DFT results

Task: estimate the DFT-r2SCAN result for Y₄NiAl in P2₁/m, #11.
Answer: CIELAB lightness 77, redness (a*) -1, b* 3 and chroma in the CIE L*a*b* colour space 3

Q: What does DFT-r2SCAN give for Ba₂CuAu₃Ge₄ in P-4m2, #115?
A: The CIELAB lightness is 75, the redness (a*) is 6, the b* is 7 and the chroma in the CIE L*a*b* colour space is 9.

Task: estimate the DFT-r2SCAN result for ScZr4N5 in I4/m.
Answer: CIELAB lightness 96, redness (a*) -8, b* 23 and chroma in the CIE L*a*b* colour space 24

Task: estimate the DFT-r2SCAN result for C15 LuRh₂.
Answer: CIELAB lightness 83, redness (a*) 3, b* 3 and chroma in the CIE L*a*b* colour space 4

Task: estimate the DFT-r2SCAN result for Ti₂MnIr₂CuAl₂ in P-4m2, #115.
Answer: CIELAB lightness 77, redness (a*) -2, b* -1 and chroma in the CIE L*a*b* colour space 2

Q: What does DFT-r2SCAN give for FePtAu₂ in P4mm, #99?
A: The CIELAB lightness is 83, the redness (a*) is -1, the b* is 6 and the chroma in the CIE L*a*b* colour space is 6.

Q: What does DFT-r2SCAN give for Ta₂VRh in Ama2, #40?
A: The CIELAB lightness is 86, the redness (a*) is -3, the b* is 3 and the chroma in the CIE L*a*b* colour space is 4.

Task: estimate the DFT-r2SCAN result for MnPd₄Ag₃ in I4/mmm, #139.
Answer: CIELAB lightness 80, redness (a*) 0.00, b* 3 and chroma in the CIE L*a*b* colour space 3

Q: What does DFT-r2SCAN give for CaAu8Zn4 in I4/mmm?
A: The CIELAB lightness is 91, the redness (a*) is -1, the b* is 4 and the chroma in the CIE L*a*b* colour space is 4.

Q: What does DFT-r2SCAN give for SrCuAuSn₂ in I-4m2, #119?
A: The CIELAB lightness is 74, the redness (a*) is -3, the b* is -7 and the chroma in the CIE L*a*b* colour space is 7.

Task: estimate the DFT-r2SCAN result for MgPd₅Cu₄ in P4/mmm, #123.
Answer: CIELAB lightness 82, redness (a*) 0.00, b* 5 and chroma in the CIE L*a*b* colour space 5

Q: What does DFT-r2SCAN give for Rh₂SnP in Pmmn, #59?
A: The CIELAB lightness is 78, the redness (a*) is -2, the b* is 6 and the chroma in the CIE L*a*b* colour space is 7.